Computed values

HSE06 on r2SCAN geometries gives a Ga atom (bonded to 4 O; 3.94 Å from the defect) at interstitial H (charge +1; as a hydroxyl; nearest metals Zn at 2.4 Å, In at 2.7 Å, In at 2.9 Å, Zn at 2.9 Å and In at 2.9 Å) in amorphous InGaZnO4 (remark: such values missed their lab check; a learned potential made the glass; includes a lasting rearrangement of the glass) a ⁷¹Ga quadrupole coupling constant (C_Q) of 12.4 MHz.

DFT (r2SCAN) gives a Ga atom (bonded to 4 O; to 5 O without the defect; 2.42 Å from the defect) at an O vacancy holding one H (charge -1; as H on metal; the missing O was bonded to 3 Ga and 1 Zn; nearest metals Ga at 2.0 Å, Ga at 2.2 Å, Ga at 2.4 Å, Zn at 2.4 Å and Ga at 3.0 Å) in amorphous mixed oxide of indium, gallium and zinc in the atomic proportions 1:3:2 (remark: such values missed their lab check; a learned potential made the glass; it may ionize in a larger cell; metals trap two of the electrons, and in HSE06 such forms are almost never as stable as charge +1; includes a lasting rearrangement of the glass) a ⁷¹Ga quadrupole coupling constant (C_Q) of -20.3 MHz and a quadrupolar asymmetry parameter η_Q of 0.63.

LAK on r2SCAN geometries predicts that a Ga atom (bonded to 5 O; to 4 O without the defect; 2.71 Å from the defect) at interstitial H (charge -1; as a hydroxyl; nearest metals Zn at 2.5 Å, Zn at 2.5 Å, Zn at 2.6 Å, Ga at 2.7 Å and In at 2.8 Å) in amorphous mixed oxide of indium, gallium and zinc in the atomic proportions 1:1:2 (remark: such values missed their lab check; a learned potential made the glass; metals trap two of the electrons, and in HSE06 such forms are almost never as stable as charge +1; includes a lasting rearrangement of the glass) has a ⁷¹Ga quadrupole coupling constant (C_Q) of -10.8 MHz.

DFT (r2SCAN) gives a Ga atom (bonded to 4 O and 1 H; to 4 O without the defect; 2.13 Å from the defect) at interstitial H (charge -1; as H on metal; nearest metals Ga at 1.6 Å, Ga at 2.1 Å, Ga at 2.9 Å, Zn at 3.1 Å and Zn at 3.2 Å) in amorphous Ga-Zn-O with Ga:Zn = 2:1 (remark: such values missed their lab check; a learned potential made the glass; usually not the lowest form at this charge; includes a lasting rearrangement of the glass) a ⁷¹Ga quadrupole coupling constant (C_Q) of -24.6 MHz and a quadrupolar asymmetry parameter η_Q of 0.67.

HSE06 on r2SCAN geometries gives a Ga atom (bonded to 4 O; to 6 O without the defect; 2.07 Å from the defect) at an O vacancy (charge 0; the missing O was bonded to 2 In and 2 Ga; nearest metals In at 2.0 Å, In at 2.0 Å, Ga at 2.1 Å, Ga at 2.5 Å and Ga at 3.1 Å) in amorphous In-Ga-O with In:Ga = 1:5 (remark: such values missed their lab check; a learned potential made the glass) a ⁷¹Ga quadrupole coupling constant (C_Q) of 30.1 MHz.

LAK on r2SCAN geometries gives a Ga atom (with a share of the trapped electrons; neighbours O at 1.90, 1.90 and 1.93 Å; nearest metal Ga at 2.60 Å; 1.36 Å from the defect) at an O vacancy (charge 0; the missing O was bonded to 3 Ga; nearest metals Ga at 1.4 Å, Ga at 1.6 Å, Ga at 2.1 Å, Ga at 3.0 Å and Ga at 3.4 Å) in amorphous Ga2O3 (remark: such values missed their lab check; a learned potential made the glass) a ⁷¹Ga quadrupole coupling constant (C_Q) of -19.8 MHz and a quadrupolar asymmetry parameter η_Q of 0.72.

r2SCAN with semicore states predicts that a Ga atom (bonded to 4 O at 1.78 to 1.88 Å) in amorphous In-Ga-Zn oxide (In:Ga:Zn = 2:2:1) (defect-free, quenched sample 5) (remark: such values missed their lab check; a learned potential made the glass) has a ⁷¹Ga quadrupole coupling constant (C_Q) of 27.3 MHz.

HSE06 on r2SCAN geometries predicts that a Ga atom (bonded to 4 O at 1.81 to 1.90 Å) in amorphous mixed oxide of indium, gallium and zinc in the atomic proportions 1:3:6 (melt-quench model no. 1, without defects) (remark: such values missed their lab check; a learned potential made the glass) has a ⁷¹Ga quadrupole coupling constant (C_Q) of -19.9 MHz.

DFT (r2SCAN) predicts that a Ga atom (bonded to 4 O; 3.66 Å from the defect) at interstitial H (charge +1; as a hydroxyl; nearest metals Ga at 2.4 Å, Ga at 2.7 Å, In at 2.8 Å, Ga at 3.1 Å and Ga at 3.4 Å) in amorphous mixed oxide of indium, gallium and zinc in the atomic proportions 3:2:1 (remark: such values missed their lab check; a learned potential made the glass) has a ⁷¹Ga quadrupole coupling constant (C_Q) of 10.1 MHz and a quadrupolar asymmetry parameter η_Q of 0.71.

DFT (r2SCAN) gives a Ga atom (bonded to 4 O; 3.39 Å from the defect) at an O vacancy holding one H (charge -1; as H on metal; the missing O was bonded to 2 In and 1 Ga; nearest metals In at 2.0 Å, In at 2.0 Å, In at 3.4 Å, In at 3.4 Å and In at 3.5 Å) in amorphous In-Ga-O with In:Ga = 3:1 (remark: such values missed their lab check; a learned potential made the glass; metals trap two of the electrons, and in HSE06 such forms are almost never as stable as charge +1; the sign means little, as η is near 1) a ⁷¹Ga quadrupole coupling constant (C_Q) of -9.6 MHz and a quadrupolar asymmetry parameter η_Q of 0.96.

LAK on r2SCAN geometries gives a Ga atom (bonded to 4 O; 3.91 Å from the defect) at an O vacancy holding two H (charge 0; as two H on metals; the missing O was bonded to 1 In and 3 Zn; nearest metals Zn at 1.9 Å, Zn at 1.9 Å, In at 2.1 Å, Zn at 2.2 Å and In at 3.6 Å) in amorphous mixed oxide of indium, gallium and zinc in the atomic proportions 5:1:6 (remark: such values missed their lab check; a learned potential made the glass) a ⁷¹Ga quadrupole coupling constant (C_Q) of -20.3 MHz.

HSE06 on r2SCAN geometries gives a Ga atom (bonded to 4 O; 2.75 Å from the defect) at interstitial H (charge +1; as a hydroxyl; nearest metals Zn at 2.3 Å, Zn at 2.5 Å, Zn at 2.5 Å, In at 2.6 Å and Ga at 2.7 Å) in amorphous mixed oxide of indium, gallium and zinc in the atomic proportions 1:1:4 (remark: such values missed their lab check; a learned potential made the glass) a ⁷¹Ga quadrupole coupling constant (C_Q) of -15.9 MHz.

r2SCAN with semicore states predicts that a Ga atom (bonded to 5 O at 1.85 to 2.05 Å) in amorphous In-Ga-Zn oxide (In:Ga:Zn = 1:2:1) (defect-free, quenched sample 4) (remark: such values missed their lab check; a learned potential made the glass) has a ⁷¹Ga quadrupole coupling constant (C_Q) of 17.6 MHz.

DFT (r2SCAN) gives a Ga atom (bonded to 4 O; to 5 O without the defect; 3.77 Å from the defect) at interstitial H (charge -1; as H on metal; nearest metals Zn at 1.6 Å, Zn at 1.6 Å, Zn at 2.6 Å, Zn at 2.8 Å and Zn at 3.5 Å) in amorphous Ga-Zn-O with Ga:Zn = 1:2 (remark: such values missed their lab check; a learned potential made the glass; usually not the lowest form at this charge; includes a lasting rearrangement of the glass) a ⁷¹Ga quadrupole coupling constant (C_Q) of -15.1 MHz and a quadrupolar asymmetry parameter η_Q of 0.32.

DFT (r2SCAN) gives a Ga atom (with a share of the trapped electrons; neighbours O at 1.86, 1.93 and 1.96 Å; nearest metal In at 2.70 Å; 1.8 Å from the defect) at an O vacancy (charge 0; the missing O was bonded to 3 In and 1 Ga; nearest metals Ga at 1.8 Å, In at 2.0 Å, In at 2.4 Å, In at 2.5 Å and Ga at 3.5 Å) in amorphous mixed oxide of indium, gallium and zinc in the atomic proportions 2:1:2 (remark: such values missed their lab check; a learned potential made the glass) a ⁷¹Ga quadrupole coupling constant (C_Q) of -14.0 MHz and a quadrupolar asymmetry parameter η_Q of 0.33.

HSE06 on r2SCAN geometries gives a Ga atom (bonded to 4 O at 1.84 to 1.89 Å) in amorphous mixed oxide of indium, gallium and zinc in the atomic proportions 2:1:1 (melt-quench model no. 1, without defects) (remark: such values missed their lab check; a learned potential made the glass) a ⁷¹Ga quadrupole coupling constant (C_Q) of 21.7 MHz.

LAK on r2SCAN geometries predicts that a Ga atom (bonded to 5 O; 3.34 Å from the defect) at an O vacancy holding one H (charge +1; as H on metal; the missing O was bonded to 1 In and 2 Ga; nearest metals Ga at 1.9 Å, In at 2.5 Å, Ga at 2.9 Å, Ga at 2.9 Å and Ga at 3.3 Å) in amorphous In-Ga-Zn oxide (In:Ga:Zn = 1:4:1) (remark: such values missed their lab check; a learned potential made the glass) has a ⁷¹Ga quadrupole coupling constant (C_Q) of -23.1 MHz.

HSE06 on r2SCAN geometries predicts that a Ga atom (bonded to 5 O at 1.83 to 2.12 Å) in amorphous In-Ga oxide (In:Ga = 1:1) (defect-free, quenched sample 2) (remark: such values missed their lab check; a learned potential made the glass) has a ⁷¹Ga quadrupole coupling constant (C_Q) of -25.3 MHz.

DFT (r2SCAN) predicts that a Ga atom (bonded to 4 O; 3.87 Å from the defect) at an O vacancy holding one H (charge +1; as H on metal; the missing O was bonded to 4 In; nearest metals In at 2.1 Å, In at 2.3 Å, In at 2.3 Å, In at 2.5 Å and Ga at 3.5 Å) in amorphous mixed oxide of indium, gallium and zinc in the atomic proportions 3:1:2 (remark: such values missed their lab check; a learned potential made the glass) has a ⁷¹Ga quadrupole coupling constant (C_Q) of 12.2 MHz and a quadrupolar asymmetry parameter η_Q of 0.44.